Hg2CdSeS2 (space group Cmc21, orthorhombic), positive charge carriers (holes) by r2SCAN + spin-orbit coupling (remark: The undoped crystal's own electrons and holes change the coefficient by 10 μV/K or more up to 10¹⁹ per cm³ at 600 K and up to 10²⁰ at 900 K, and the second set's often at heavier doping and lower temperature too. Those values, of which some even have their sign reversed, hang on the gap, and on giving electrons and holes the same relaxation time. r2SCAN usually makes a gap too narrow. HSE06 gives these bands a gap of 0.79 eV) => highest power factor over relaxation time (with a coefficient of at least 100 microvolt per K, 300 K) 9.0 ×10¹⁰ W/(m K² s)
tetragonal perovskite SrHfO3, positive charge carriers (holes) by HSE06 + spin-orbit coupling => highest power factor over relaxation time (300 K) 34 ×10¹⁰ W/(m K² s), highest power factor over relaxation time (600 K) 60 ×10¹⁰ W/(m K² s), highest power factor over relaxation time (900 K) 74 ×10¹⁰ W/(m K² s)
Sn5SeS4 (space group C2/m, monoclinic), positive charge carriers (holes) by r2SCAN + spin-orbit coupling (remark: The undoped crystal's own electrons and holes change the coefficient by 10 μV/K or more up to 10¹⁹ per cm³ at 300 K, up to 10²⁰ at 600 K and up to 10²⁰ at 900 K, and the second set's often at heavier doping and lower temperature too. Those values, of which some even have their sign reversed, hang on the gap, and on giving electrons and holes the same relaxation time. r2SCAN usually makes a gap too narrow. HSE06 gives these bands a gap of 0.13 eV) => highest power factor over relaxation time (300 K) 19 ×10¹⁰ W/(m K² s), highest power factor over relaxation time (600 K) 49 ×10¹⁰ W/(m K² s), highest power factor over relaxation time (900 K) 87 ×10¹⁰ W/(m K² s)
wurtzite BAs (space group P63mc), holes by r2SCAN + spin-orbit coupling => highest power factor over relaxation time (with a coefficient of at least 100 microvolt per K, 300 K) 3.3 ×10¹⁰ W/(m K² s), highest power factor over relaxation time (with a coefficient of at least 100 microvolt per K, 900 K) 26 ×10¹⁰ W/(m K² s)
Li8TaNb7O24 (space group R3, rhombohedral), positive charge carriers (holes) by r2SCAN + spin-orbit coupling => highest power factor over relaxation time (300 K) 13 ×10¹⁰ W/(m K² s), highest power factor over relaxation time (600 K) 21 ×10¹⁰ W/(m K² s), highest power factor over relaxation time (900 K) 26 ×10¹⁰ W/(m K² s)
Ba2CaIn2As4 (space group C2/m, monoclinic), positive charge carriers (holes) by r2SCAN + spin-orbit coupling (remark: The undoped crystal's own electrons and holes change the coefficient by 10 μV/K or more up to 10¹⁹ per cm³ at 600 K and up to 10¹⁹ at 900 K, and the second set's often at heavier doping and lower temperature too. Those values, of which some even have their sign reversed, hang on the gap, and on giving electrons and holes the same relaxation time. r2SCAN usually makes a gap too narrow. HSE06 gives these bands a gap of 0.76 eV) => highest power factor over relaxation time (300 K) 14 ×10¹⁰ W/(m K² s), highest power factor over relaxation time (600 K) 30 ×10¹⁰ W/(m K² s), highest power factor over relaxation time (900 K) 43 ×10¹⁰ W/(m K² s)
β-PtO2, conduction electrons by r2SCAN + spin-orbit coupling (remark: The undoped crystal's own electrons and holes change the coefficient by 10 μV/K or more up to 10¹⁸ per cm³ at 600 K and up to 10²⁰ at 900 K, and the second set's often at heavier doping and lower temperature too. Those values hang on the gap, and on giving electrons and holes the same relaxation time. r2SCAN usually makes a gap too narrow. HSE06 gives these bands a gap of 2.04 eV) => highest power factor over relaxation time (300 K) 35 ×10¹⁰ W/(m K² s), highest power factor over relaxation time (600 K) 78 ×10¹⁰ W/(m K² s), highest power factor over relaxation time (900 K) 110 ×10¹⁰ W/(m K² s)
Ba2ZnN2 (space group I4/mmm, tetragonal), positive charge carriers (holes) by HSE06 + spin-orbit coupling => highest power factor over relaxation time (300 K) 22 ×10¹⁰ W/(m K² s), highest power factor over relaxation time (600 K) 64 ×10¹⁰ W/(m K² s), highest power factor over relaxation time (900 K) 98 ×10¹⁰ W/(m K² s)